Calculated properties

We ran HSE06 hybrid DFT on CaMnTi(PO4)3 (Cc) and found that its electronic permittivity is 3.19, its refractive index is 1.78, its birefringence is 0.035, its reflectance below the gap is 0.079 and its electronic polarisability is 23.2 Å³ per formula unit.
We ran r²SCAN and r²SCAN+rVV10 on Tl2S5 (P212121) and found that its electronic permittivity is 6.73, its ionic permittivity is 8.99, its refractive index is 2.59, its birefringence is 0.122, its reflectance below the gap is 0.197 and its electronic polarisability is 28.2 Å³ per formula unit.
When CaZn3F8 (calcium zinc fluoride) (No. 8) is calculated with r2SCAN meta-GGA, the electronic permittivity is 2.24, the ionic permittivity is 5.47, the refractive index is 1.50, the birefringence is 0.006, the reflectance below the gap is 0.040 and the electronic polarisability is 11.0 Å³ per formula unit.
When perovskite CsCaF3 is calculated with HSE06 hybrid DFT, the electronic permittivity is 2.21, the refractive index is 1.49, the birefringence is 0.000, the reflectance below the gap is 0.038 and the electronic polarisability is 6.32 Å³ per formula unit.
We ran HSE06 hybrid DFT on La3TaO7 (lanthanum tantalum oxide) (No. 2) and found that its electronic permittivity is 4.13, its refractive index is 2.03, its birefringence is 0.031, its reflectance below the gap is 0.116 and its electronic polarisability is 20.5 Å³ per formula unit.
When WOF3 (P212121) is calculated with r²SCAN+U and HSE06, the electronic permittivity is 3.83, the ionic permittivity is 4.97, the refractive index is 1.96, the birefringence is 0.478, the reflectance below the gap is 0.105 and the electronic polarisability is 7.57 Å³ per formula unit.
We ran HSE06 hybrid DFT on K2Ce(PO4)2 (I41/amd) and found that its electronic permittivity is 2.87, its refractive index is 1.69, its birefringence is 0.040, its reflectance below the gap is 0.066 and its electronic polarisability is 19.1 Å³ per formula unit.
When NdMnPO (No. 129) is calculated with HSE06 hybrid DFT, the electronic permittivity is 7.75, the refractive index is 2.78, the birefringence is 0.448, the reflectance below the gap is 0.222 and the electronic polarisability is 11.6 Å³ per formula unit.
We ran r2SCAN meta-GGA on HfTiO4 (hafnium titanium oxide) (No. 1) and found that its electronic permittivity is 5.36, its ionic permittivity is 30.1, its refractive index is 2.32, its birefringence is 0.146, its reflectance below the gap is 0.157 and its electronic polarisability is 9.50 Å³ per formula unit. In the lab, HfTiO4 (orthorhombic, Pbcn) shows a refractive index of 2.2 (film, at 550 nm, annealed, XPS Hf:Ti 0.38:0.62).
We ran HSE06 hybrid DFT on NaDySe2 (sodium dysprosium selenide) (No. 166) and found that its electronic permittivity is 5.37, its refractive index is 2.32, its birefringence is 0.273, its reflectance below the gap is 0.158 and its electronic polarisability is 14.2 Å³ per formula unit.
When SrAu2SiSe4 (No. 23) is calculated with r²SCAN and r²SCAN+rVV10, the electronic permittivity is 6.89, the ionic permittivity is 10.3, the refractive index is 2.62, the birefringence is 0.371, the reflectance below the gap is 0.201 and the electronic polarisability is 32.8 Å³ per formula unit.
When LiFeGe2O6 (No. 15) is calculated with r²SCAN+U and HSE06, the electronic permittivity is 3.63, the ionic permittivity is 6.91, the refractive index is 1.91, the birefringence is 0.044, the reflectance below the gap is 0.097 and the electronic polarisability is 12.2 Å³ per formula unit.
We ran HSE06 hybrid DFT on Sr4MnSn3O12 (strontium manganese tin oxide) (No. 229) and found that its electronic permittivity is 4.30, its refractive index is 2.07, its birefringence is 0.000, its reflectance below the gap is 0.122 and its electronic polarisability is 32.0 Å³ per formula unit.
We ran HSE06 hybrid DFT on Sr2AlGeP (No. 11) and found that its electronic permittivity is 11.2, its refractive index is 3.35, its birefringence is 0.733, its reflectance below the gap is 0.292 and its electronic polarisability is 26.2 Å³ per formula unit.
We ran HSE06 hybrid DFT on CaV2O5 (Pmmn) and found that its electronic permittivity is 3.82, its refractive index is 1.95, its birefringence is 0.087, its reflectance below the gap is 0.104 and its electronic polarisability is 11.6 Å³ per formula unit.
We ran r²SCAN and r²SCAN+rVV10 on the Sr-Au-Bi compound Sr2AuBi (No. 225) and found that its electronic permittivity is 21.9, its ionic permittivity is 10.6, its refractive index is 4.68, its birefringence is 0.000, its reflectance below the gap is 0.420 and its electronic polarisability is 25.8 Å³ per formula unit.